TaSbO4F2 (space group I-42m) / SevenNet-0 (machine-learned potential) (remark: doubtful: the cell and its end members may not have kept one structure) / alloy formation enthalpy from the P42/mmc parent compounds TaO2F and SbO2F: -34.49 meV/atom